DFT results

Calculations on RhAlCl6 in C2 with rVV10 yield a B0 of 26 GPa.